Calculations on moschelite (dimercury diiodide) with DFT (LDA) yield a conduction-band effective mass of 0.15 m₀.

With DFT (PBE), we obtain for zinc monoxide (ZnO) (keeping the MgO lattice) a conduction-band effective mass of 0.15 m₀. Experimentally, unstrained ZnO (wurtzite, P63mc) has an electron mass of 0.28 m_e (isotropic).

Calculations on MgCdZn8Se10 (space group P3m1) (+3% biaxial strain in the (10-10) plane) with DFT (r2SCAN) yield a conduction-band effective mass of 0.13 m₀.

With DFT (PBE), we obtain for smithsonite (zinc(II) carbonate) ((10$\bar{1}$0) in-plane biaxial strain of -3%) a conduction-band effective mass of 0.69 m₀.

With DFT (PBEsol), we obtain for rhombohedral InGaO$_3$ (space group R$\bar{3}$) ((0001) in-plane biaxial strain of +2.4%) a conduction-band effective mass of 0.16 m₀.

With PBE+D3(BJ), we obtain for trigonal HfSnS$_4$ (space group P3m1) ((0001) in-plane biaxial strain of -1%) a conduction-band effective mass of 0.52 m₀.

With GLLB-SC, we obtain for cubic perovskite potassium cadmium trifluoride (6 GPa) a conduction-band effective mass of 0.52 m₀.

With WC, we obtain for rhombohedral zinc germanium dinitride (ZnGeN$_2$) (space group R$\bar{3}$m) a conduction-band effective mass of 0.46 m₀.